Simulation summary

polar orthorhombic (Pca21) HfO2 with Ca on 3.12% of the cation sites and compensating vacancies on 1.56% of the O sites, one Hf31CaO63 quasi-random supercell as a single-domain (111) film, equibiaxial strain of +3%, Voigt axes set with 1 on the long axis and 3 on the polarization vector counted from the fluorite structure | r2SCAN+rVV10 (remark: not checked against measurements; functionals disagree widely) | piezoelectric constant e33: -1.42 C m⁻²
polar orthorhombic (Pca21) Hf0.5Zr0.5O2 with Eu on 6.25% of the cation sites and compensating vacancies on 1.56% of the O sites, zero stress, single Hf15Zr15Eu2O63 SQS, single domain, axis 1 ∥ long axis, axis 3 ∥ P (fluorite reference) | HSE (remark: not checked against measurements) | piezoelectric constant e33: -1.30 C m⁻² | piezoelectric constant e31: -1.70 C m⁻² | piezoelectric constant e32: -1.55 C m⁻² | piezoelectric constant e15: -0.29 C m⁻² | piezoelectric constant e24: 0.56 C m⁻²
wurtzite AlN with Sc on 25% of the cation sites, (0001) film at -2% biaxial strain, one quasi-random Al36Sc12N48 cell, single domain | GGA-PBEsol (remark: not checked against measurements) | piezoelectric constant e33: 1.72 C m⁻² | piezoelectric constant e31: -0.79 C m⁻² | piezoelectric constant e15: -0.42 C m⁻² | effective piezoelectric stress coefficient e31,f of a clamped film: -1.60 C m⁻²
wurtzite GaN with Mg on 8.33% of the cation sites and Zr on 8.33% of the cation sites, (0001) film at -2% biaxial strain, one quasi-random Ga40Mg4Zr4N48 cell, single domain | r2SCAN+rVV10 (remark: not checked against measurements) | piezoelectric constant e33: 0.92 C m⁻² | piezoelectric constant e31: -0.67 C m⁻² | piezoelectric constant e15: -0.43 C m⁻² | effective piezoelectric stress coefficient e31,f of a clamped film: -0.96 C m⁻²
polar orthorhombic (Pca21) Hf0.5Zr0.5O2 with La on 6.25% of the cation sites, Ce on 3.12% of the cation sites and compensating vacancies on 1.56% of the O sites, stress-free, one quasi-random Zr15Hf14La2CeO63 cell, single domain, axis 1 the long one and 3 along the polarization as counted from fluorite | HSE (remark: not checked against measurements) | piezoelectric constant e33: -1.33 C m⁻² | piezoelectric constant e31: -1.68 C m⁻² | piezoelectric constant e32: -1.46 C m⁻² | piezoelectric constant e15: -0.31 C m⁻² | piezoelectric constant e24: 0.55 C m⁻²
Ga-doped wurtzite Al0.75Sc0.25N with Ga on 33.3% of cation sites, 0 GPa, Al20Ga16Sc12N48 quasirandom supercell, single configuration, one polar domain | LDA (remark: not checked against measurements) | piezoelectric constant e33: 1.97 C m⁻² | piezoelectric constant e31: -0.67 C m⁻² | piezoelectric constant e15: -0.31 C m⁻² | effective piezoelectric stress coefficient e31,f of a clamped film: -1.67 C m⁻²
Pca2_1 Hf0.5Zr0.5O2:(Gd,Sc) with 3.12% Gd and 3.12% Sc on the cation sublattice and 1.56% charge-compensating V_O on the O sublattice, zero stress, single Hf15Zr15GdScO63 SQS, single domain, axis 1 ∥ long axis, axis 3 ∥ P (fluorite reference) | HSE (remark: not checked against measurements) | piezoelectric constant e33: -1.22 C m⁻² | piezoelectric constant e31: -1.59 C m⁻² | piezoelectric constant e32: -1.56 C m⁻² | piezoelectric constant e15: -0.23 C m⁻² | piezoelectric constant e24: 0.55 C m⁻²
wurtzite AlN with Mg on 8.33% of the cation sites and Zr on 8.33% of the cation sites, (0001) film at +3% biaxial strain, one quasi-random Al40Mg4Zr4N48 cell, single domain | LDA (remark: not checked against measurements) | piezoelectric constant e33: 3.09 C m⁻² | piezoelectric constant e31: -0.62 C m⁻² | piezoelectric constant e15: -0.16 C m⁻² | effective piezoelectric stress coefficient e31,f of a clamped film: -2.54 C m⁻²
Ca and Zr co-doped wurtzite AlN (16.7% and 16.7% of cation sites, respectively), film orientation (0001), 0% biaxial strain, single quasi-random Al32Ca8Zr8N48 supercell, mono-domain | GGA-PBEsol (remark: not checked against measurements) | piezoelectric constant e33: 1.93 C m⁻² | piezoelectric constant e31: -0.75 C m⁻² | piezoelectric constant e15: -0.34 C m⁻² | effective piezoelectric stress coefficient e31,f of a clamped film: -1.85 C m⁻²
polar orthorhombic (Pca21) HfO2 with Mg on 3.12% of the cation sites and compensating vacancies on 1.56% of the O sites, one Hf31MgO63 quasi-random supercell as a single-domain (111) film, equibiaxial strain of +2%, Voigt axes set with 1 on the long axis and 3 on the polarization vector counted from the fluorite structure | LDA (remark: not checked against measurements) | piezoelectric constant e33: -1.17 C m⁻² | piezoelectric constant e31: -1.56 C m⁻² | piezoelectric constant e32: -1.39 C m⁻² | piezoelectric constant e15: -0.23 C m⁻² | piezoelectric constant e24: 0.77 C m⁻²
Sc,Ta-codoped polar orthorhombic ZrO2 (Pca2₁) with 12.5% Sc and 12.5% Ta on the cation sites, zero stress, single Zr24Sc4Ta4O64 SQS, single domain, axis 1 ∥ long axis, axis 3 ∥ P (fluorite reference) | LDA (remark: not checked against measurements) | piezoelectric constant e33: -1.71 C m⁻² | piezoelectric constant e31: -1.47 C m⁻² | piezoelectric constant e32: -1.70 C m⁻² | piezoelectric constant e15: -0.25 C m⁻² | piezoelectric constant e24: 0.75 C m⁻²
Y-doped wurtzite Al0.75Sc0.25N with Y on 8.33% of cation sites, 0 GPa, Al32Sc12Y4N48 quasirandom supercell, single configuration, one polar domain | r²SCAN (remark: not checked against measurements) | piezoelectric constant e33: 2.30 C m⁻² | piezoelectric constant e31: -0.71 C m⁻² | piezoelectric constant e15: -0.29 C m⁻² | effective piezoelectric stress coefficient e31,f of a clamped film: -2.00 C m⁻²
polar orthorhombic (Pca21) ZrO2 with Tb on 6.25% of the cation sites and compensating vacancies on 1.56% of the O sites, zero stress, single Zr30Tb2O63 SQS, single domain, axis 1 ∥ long axis, axis 3 ∥ P (fluorite reference) | GGA-PBEsol (remark: not checked against measurements) | piezoelectric constant e33: -1.15 C m⁻² | piezoelectric constant e31: -0.76 C m⁻² | piezoelectric constant e32: -1.53 C m⁻² | piezoelectric constant e15: -0.05 C m⁻² | piezoelectric constant e24: 0.86 C m⁻²
polar orthorhombic (Pca21) HfO2 with Ba on 6.25% of the cation sites and compensating vacancies on 3.12% of the O sites, zero stress, single Hf30Ba2O62 SQS, single domain, axis 1 ∥ long axis, axis 3 ∥ P (fluorite reference) | r²SCAN (remark: not checked against measurements) | piezoelectric constant e33: -1.36 C m⁻² | piezoelectric constant e31: -1.89 C m⁻² | piezoelectric constant e32: -1.84 C m⁻² | piezoelectric constant e15: -0.45 C m⁻² | piezoelectric constant e24: 0.41 C m⁻²
Sn-doped polar orthorhombic Hf0.5Zr0.5O2 (Pca2₁) with Sn on 18.8% of cation sites, zero stress, single Hf13Zr13Sn6O64 SQS, single domain, axis 1 ∥ long axis, axis 3 ∥ P (fluorite reference) | HSE (remark: not checked against measurements) | piezoelectric constant e33: -2.79 C m⁻² | piezoelectric constant e31: -4.81 C m⁻² | piezoelectric constant e32: -2.44 C m⁻² | piezoelectric constant e15: -0.80 C m⁻² | piezoelectric constant e24: 0.24 C m⁻²
Pca2_1 Hf0.5Zr0.5O2:(Y,Ga) with 3.12% Y and 3.12% Ga on the cation sublattice and 1.56% charge-compensating V_O on the O sublattice, zero stress, single Hf15Zr15YGaO63 SQS, single domain, axis 1 ∥ long axis, axis 3 ∥ P (fluorite reference) | r²SCAN (remark: not checked against measurements) | piezoelectric constant e33: -1.14 C m⁻² | piezoelectric constant e31: -1.61 C m⁻² | piezoelectric constant e32: -1.46 C m⁻² | piezoelectric constant e15: -0.22 C m⁻² | piezoelectric constant e24: 0.71 C m⁻²
wurtzite AlN with Mg on 16.7% of the cation sites and Si on 16.7% of the cation sites, (0001) film at -1% biaxial strain, one quasi-random Al32Mg8Si8N48 cell, single domain | GGA-PBEsol (remark: not checked against measurements) | piezoelectric constant e33: 1.32 C m⁻² | piezoelectric constant e31: -0.67 C m⁻² | piezoelectric constant e15: -0.41 C m⁻² | effective piezoelectric stress coefficient e31,f of a clamped film: -1.07 C m⁻²
Mg,W-codoped polar orthorhombic Hf0.5Zr0.5O2 (Pca2₁) with 3.12% Mg and 3.12% W on the cation sites, zero stress, single Hf15Zr15MgWO64 SQS, single domain, axis 1 ∥ long axis, axis 3 ∥ P (fluorite reference) | HSE (remark: not checked against measurements) | piezoelectric constant e33: -1.53 C m⁻² | piezoelectric constant e31: -2.60 C m⁻² | piezoelectric constant e32: -1.73 C m⁻² | piezoelectric constant e15: -0.43 C m⁻² | piezoelectric constant e24: 0.55 C m⁻²
Ca-doped wurtzite ZnO with Ca on 16.7% of cation sites, 0 GPa, Zn40Ca8O48 quasirandom supercell, single configuration, one polar domain | GGA-PBEsol (remark: not checked against measurements) | piezoelectric constant e33: 1.49 C m⁻² | piezoelectric constant e31: -0.62 C m⁻² | piezoelectric constant e15: -0.44 C m⁻² | effective piezoelectric stress coefficient e31,f of a clamped film: -1.60 C m⁻²
Lu-doped wurtzite GaN with Lu on 16.7% of cation sites, film orientation (0001), -1% biaxial strain, single quasi-random Ga40Lu8N48 supercell, mono-domain | r²SCAN (remark: not checked against measurements) | piezoelectric constant e33: 0.96 C m⁻² | piezoelectric constant e31: -0.54 C m⁻² | piezoelectric constant e15: -0.34 C m⁻² | effective piezoelectric stress coefficient e31,f of a clamped film: -0.89 C m⁻²
Ge-doped polar orthorhombic ZrO2 (Pca2₁) with Ge on 6.25% of cation sites, one Zr30Ge2O64 quasi-random supercell as a single-domain (001) film, equibiaxial strain of +2%, Voigt axes set with 1 on the long axis and 3 on the polarization vector counted from the fluorite structure | LDA (remark: not checked against measurements) | piezoelectric constant e33: -2.31 C m⁻² | piezoelectric constant e31: -2.37 C m⁻² | piezoelectric constant e32: -1.97 C m⁻² | piezoelectric constant e15: -0.45 C m⁻² | piezoelectric constant e24: 0.87 C m⁻²
wurtzite GaN with Mg on 8.33% of the cation sites and Zr on 8.33% of the cation sites, stress-free, one quasi-random Ga40Mg4Zr4N48 cell, single domain | r2SCAN+rVV10 (remark: not checked against measurements) | piezoelectric constant e33: 1.25 C m⁻² | piezoelectric constant e31: -0.50 C m⁻² | piezoelectric constant e15: -0.31 C m⁻² | effective piezoelectric stress coefficient e31,f of a clamped film: -0.92 C m⁻²
Si,Sn-codoped polar orthorhombic HfO2 (Pca2₁) with 3.12% Si and 3.12% Sn on the cation sites, zero stress, single Hf30SiSnO64 SQS, single domain, axis 1 ∥ long axis, axis 3 ∥ P (fluorite reference) | r²SCAN (remark: not checked against measurements) | piezoelectric constant e33: -1.76 C m⁻² | piezoelectric constant e31: -2.77 C m⁻² | piezoelectric constant e32: -1.68 C m⁻² | piezoelectric constant e15: -0.58 C m⁻² | piezoelectric constant e24: 0.80 C m⁻²
wurtzite AlN with Be on 8.33% of the cation sites and O on 8.33% of the anion sites, stress-free, one quasi-random Al44Be4N44O4 cell, single domain | r²SCAN (remark: not checked against measurements) | piezoelectric constant e33: 1.54 C m⁻² | piezoelectric constant e31: -0.39 C m⁻² | piezoelectric constant e15: -0.23 C m⁻² | effective piezoelectric stress coefficient e31,f of a clamped film: -0.79 C m⁻²